Calculated properties

At the ωB97X-D3(BJ) level, the gas-phase MoF₅ + SiH(CH₃)₃ ligand-exchange product complex before dissociation into MoHF₄ and SiF(CH₃)₃ (doublet) shows a relative entropy at 298 K and 1 bar (vs. separated reactants) of -157.4 J/(mol K), a total Hirshfeld charge of the reactant 1 fragment of -0.22 e and a net spin population on the first reactant fragment of 1.00.
At the ωB97X-D3(BJ) level, the product complex of the gas-phase ligand exchange Cu(acac)2 + Si2H6 → CuH(acac) + CH3C(O)CHC(CH3)OSiH2SiH3 (doublet; acac: acetylacetonate) shows a relative entropy at 298 K and 1 bar (vs. separated reactants) of -170.0 J/(mol K), a Cu–Si distance for the extra bond between the two reactants of 3.06 Å, a Mayer bond order (MBO) of the additional Cu–Si bond linking the reactants of 0.15, a Cu–H distance for the extra bond between the two reactants of 1.91 Å, a Mayer bond order (MBO) of the additional Cu–H bond linking the reactants of 0.18 and a total Hirshfeld charge of the reactant 1 fragment of 0.14 e.
According to ωB97X-D3(BJ), the reactant complex (RC) of the protolysis AlH(CH₃)₂(g) + PH₃(g) → Al(CH₃)₂(PH₂)(g) + H₂(g) (singlet) has a relative entropy at 298 K and 1 bar (vs. separated reactants) of -139.2 J/(mol K) and a total Hirshfeld charge of the reactant 1 fragment of -0.28 e.
According to ωB97X-D3(BJ), the gas-phase AlH(CH₃)₂ + SiF₄ ligand-exchange product complex before dissociation into AlH(CH₃)F and SiF₃CH₃ (singlet) has a relative entropy at 298 K and 1 bar (vs. separated reactants) of -141.9 J/(mol K), an Al–F distance for the extra bond between the two reactants of 2.06 Å, a Mayer bond order (MBO) of the additional Al–F bond linking the reactants of 0.28 and a total Hirshfeld charge of the reactant 1 fragment of 0.14 e.
At the ωB97X-D3(BJ) level, the gas-phase WH₂Br₃ + AlH₃ ligand-exchange product complex before dissociation into WH₃Br₂ and AlH₂Br (doublet) shows a relative entropy at 298 K and 1 bar (vs. separated reactants) of -169.6 J/(mol K), a W–Al distance for the extra bond between the two reactants of 2.71 Å, a Mayer bond order (MBO) of the additional W–Al bond linking the reactants of 0.31, a W–H distance for the extra bond between the two reactants of 1.84 Å, a Mayer bond order (MBO) of the additional W–H bond linking the reactants of 0.47 and a Br–Al distance for the extra bond between the two reactants of 2.32 Å.
At the ωB97X-D3(BJ) level, the reactant complex of the gas-phase abstraction W(CH3)6 + H → W(CH2)(CH3)5 + H2 (doublet) shows a relative entropy at 298 K and 1 bar (vs. separated reactants) of -67.3 J/(mol K), a total Hirshfeld charge of the reactant 1 fragment of -0.01 e and a net spin population on the first reactant fragment of 0.02.
At the ωB97X-D3(BJ) level, the reactant complex of the gas-phase protolysis Ir(CH2CHCHCH2)Cp + HCOOH → Ir(CH2CHCHCH2)(HCOO) + CpH (singlet) shows a relative entropy at 298 K and 1 bar (vs. separated reactants) of -153.0 J/(mol K) and a total Hirshfeld charge of the reactant 1 fragment of 0.08 e.
At the ωB97X-D3(BJ) level, the product complex of the gas-phase protolysis Ni(CH2CHCH2)Cp + CH3CH(CH3)OH → Ni(CH3CH(CH3)O)Cp + CH3CHCH2 (singlet) shows a relative entropy at 298 K and 1 bar (vs. separated reactants) of -174.4 J/(mol K), a total Hirshfeld charge of the reactant 1 fragment of 0.24 e and a magnitude of the net spin population on the first reactant's atoms of 0.01.
At the ωB97X-D3(BJ) level, the reactant complex (RC) of the protolysis Sc(OH)₂Br(g) + H₂O(g) → Sc(OH)₃(g) + HBr(g) (singlet) shows a relative entropy at 298 K and 1 bar (vs. separated reactants) of -126.9 J/(mol K) and a total Hirshfeld charge of the reactant 1 fragment of -0.23 e.
According to ωB97X-D3(BJ), the product complex of the gas-phase protolysis RhF₆ + HN(CH₃)₂ → Rh(N(CH₃)₂)F₅ + HF (quartet) has a relative entropy at 298 K and 1 bar (vs. separated reactants) of -120.0 J/(mol K), a total Hirshfeld charge of the reactant 1 fragment of -0.50 e and a net spin population on the first reactant fragment of 2.04.
At the ωB97X-D3(BJ) level, the reactant complex of the gas-phase protolysis Hf(NH2)F3 + NH3 → Hf(NH2)2F2 + HF (singlet) shows a relative entropy at 298 K and 1 bar (vs. separated reactants) of -146.3 J/(mol K) and a total Hirshfeld charge of the reactant 1 fragment of -0.27 e.